First-principles data

| crystal | space group | case | functional | electron affinity [eV] |
|---|---|---|---|---|
| ZrTiO4 | P2/c | (001) surface, 5.1 Å film | GGA-PBEsol | 3.32 |
| (100)-oriented orthorhombic ordered Sn<sub>0.5</sub>Ge<sub>0.5</sub>O<sub>2</sub> surface | Pmn2<sub>1</sub>, #31 | 9.3-Å-thick slab | GGA-PBE | 6.28 |
| (010)-oriented orthorhombic ordered Ga<sub>0.5</sub>Al<sub>0.5</sub>P surface | Pmc2<sub>1</sub>, #26 | 20.2-Å-thick slab | HSE06@PBE | 3.82 |
| (110)-oriented zinc blende CSn surface | F-43m, #216 | 7.1-Å-thick slab passivated with hydrogen | DFT-LDA | 2.64 |